Simulation summary

At the EAM (force field) level, monoclinic ordered Mo0.5W1.5Ta [P2/m, No. 10] shows a wavenumber of the lowest-lying optical phonon at the Brillouin zone centre (negative if imaginary) of 86.10 cm^-1.
At the r2SCAN level, rhombohedral VGaF6 [R-3, No. 148] shows a wavenumber of the lowest-lying optical phonon at the Brillouin zone centre (negative if imaginary) of 137.1 cm^-1.
According to PBEsol, Pt2Mo-type VNi2 (biaxial ε∥ = -0.8%, (001) plane) has a wavenumber of the lowest-lying optical phonon at the Brillouin zone centre (negative if imaginary) of 196.7 cm^-1.
According to PBEsol, cubic Nb3Au [Pm-3n, No. 223] (biaxial ε∥ = +3%, (111) plane) has a wavenumber of the lowest-lying optical phonon at the Brillouin zone centre (negative if imaginary) of 76.78 cm^-1.
According to optB88-vdW, 1T-HfS2 [P-3m1, No. 164] (P = 8 GPa) has a wavenumber of the lowest-lying optical phonon at the Brillouin zone centre (negative if imaginary) of 175.9 cm^-1.
At the PET-OMat-S (machine-learned potential) level, CdAs2 [I4122] (-4.5% biaxial strain in the (110) plane) shows a wavenumber of the lowest-lying optical phonon at the Brillouin zone centre (negative if imaginary) of 41.43 cm^-1.
At the MACE-MPA-0 (machine-learned potential) level, tetragonal TiZrSb [I4mm, No. 107] shows a wavenumber of the lowest-lying optical phonon at the Brillouin zone centre (negative if imaginary) of 133.0 cm^-1.
According to PBEsol, chalcopyrite AgAlS2 [I-42d, No. 122] (biaxial ε∥ = -1.2%, (001) plane) has a wavenumber of the lowest-lying optical phonon at the Brillouin zone centre (negative if imaginary) of 33.88 cm^-1, an average κL at 300 K of 1.293 W/(m K), a κL (⊥ c, 300 K) of 1.315 W/(m K), a c-axis phonon thermal conductivity κph at T = 300 K of 1.249 W/(m K) and a Tr(κL)/3 at 300 K with zero isotopic mass variance of 1.299 W/(m K).